Computed values

compound & space group & system & theory & remark & result \\
\hline
intermetallic Zr$_{5}$Hg & P4/mmm & - & LDA & - & volume 21 Å³/atom \\
ordered In$_{0.75}$Al$_{0.25}$P$_{0.75}$Sb$_{0.25}$ & R3m & +3.38% shear strain between [0001] and [11-20] & PET-OMat-S (machine-learned potential) & without LO-TO splitting & ω$_{max}$(Γ) 338 cm-1 \\
Ag1 Cu1 P1 S4 & I$\bar{4}$ & - & PET-OMAD-S (machine-learned potential) & - & formation enthalpy -0.2 eV atom⁻¹ \\
intermetallic Ti$_{2}$WNi & Fm$\bar{3}$m & +1.5% uniaxial strain along [001] & PBEsol & - & frequency of the lowest Γ-point optical mode (negative values denote imaginary frequencies) 182.6 cm-1 \\
intermetallic MgSc$_{3}$Ir$_{2}$ & P4/mmm & - & PBEsol & - & density of states within about 0.2 eV of the Fermi energy 0.472 states/eV per atom; Hill shear modulus 51.05 GPa; E$_{VRH}$ 127.3 GPa; second-order elastic constant C$_{11}$ 215.1 GPa; second-order elastic constant C$_{12}$ 33.93 GPa; second-order elastic constant C$_{13}$ 55.11 GPa \\
Ag2 C1 S3 & P2$_{1}$/m & - & BEEF-vdW & doubtful & m$_{h}$* (harmonic average over directions) 0.585 m_e \\
ordered Cd$_{0.25}$Hg$_{0.25}$Zn$_{0.5}$Te$_{0.5}$Se$_{0.5}$ & Cm & - & PET-OMat-S (machine-learned potential) & - & volume 30 Å³/atom \\
intermetallic Nb$_{5}$WSn$_{2}$ & P$\bar{4}$m2 & - & PBEsol & - & formation enthalpy -0.2 eV atom⁻¹ \\